DFT results

| Formula | Space group | System | Theory | E$_f$ [eV] |
|---|---|---|---|---|
| tetragonal PdPt$_{14}$Ru | P4/mmm | Va$_{Pt}^{0}$ (site 1 of 5), 32-atom host supercell, chemical potentials taken from the elemental phases | PET-OMat-S (machine-learned potential) | 0.52 |